Crystal; Space group; Theory; Mixing energy relative to Ca3Zn2Ga and Eu3Zn2Ga in the P4/mmm structure [meV atom⁻¹]; ν_H; Longitudinal sound velocity v_l (polycrystalline) [km/s]; Transverse elastic wave velocity in the polycrystal [km/s]; Debye temperature derived from elastic moduli [K]
CaEu2Zn2Ga; I4mm; GGA-PBEsol; -5.159; 0.239; 3.481; 2.039; 233.2
CaEu5Zn4Ga2; #139; r²SCAN; -2.264; 0.246; 3.250; 1.885; 211.1